Simulation summary

## OH-terminated amorphous SiO<sub>2</sub> (4.1 OH/nm²), reaction O-H* + O-NbF4* → (O)2NbF3* + HF (later ligand exchange; following O-H* + NbF5 → O-NbF4* + HF; the grafted Nb is bonded to one O and one OH of the surface), surface supercell of 1.45 nm²
transition-state theory on ωB97M-V//r2SCAN+rVV10 results
remark: r2SCAN+rVV10 missed its lab check on barriers; a lower path may exist; one patch of a glass that a learned potential made; the products lie above the transition state; the saddle may be that of another motion
log10 of the rate constant of crossing the barrier in s⁻¹ (100 °C): -1.5
log10 of the rate constant of crossing the barrier in s⁻¹ (200 °C): 1.7
log10 of the rate constant of crossing the barrier in s⁻¹ (300 °C): 3.8
log10 of the rate constant of crossing the barrier in s⁻¹ (400 °C): 5.3

## (0001) face of β-Si<sub>3</sub>N<sub>4</sub> bearing 6.0 NH<sub>2</sub> and 6.0 NH per 100 Å², reaction N-H* + Si2H6 → N-SiH2(SiH3)* + H2 (first ligand exchange), simulation cell of area 1.50 nm²
transition-state theory on rev-vdW-DF2//r2SCAN+rVV10 results
remark: r2SCAN+rVV10 missed its lab check on barriers
log10 of the rate constant of crossing the barrier in s⁻¹ (from the adsorbed state, 300 °C): 1.2
log10 of the rate constant of crossing the barrier in s⁻¹ (from the adsorbed state, 400 °C): 2.8